First-principles data

DFT-r2SCAN run on non-crystalline Zr-Ti-Bi-O (cation ratio Zr:Ti:Bi = 50:40:10) (remark: a learned potential made the glass) finished: low-frequency dielectric constant = 26.2
DFT-r2SCAN run on non-crystalline Si28Ca15.1O28.4N28.4 (remark: a learned potential made the glass) finished: low-frequency dielectric constant = 9.67
DFT-r2SCAN run on non-crystalline Si-B-P-O (cation ratio Si:B:P = 50:30:20) (remark: a learned potential made the glass) finished: low-frequency dielectric constant = 4.15
DFT-r2SCAN run on amorphous Sb41S40Te19 (remark: a learned potential made the glass) finished: low-frequency dielectric constant = 33.6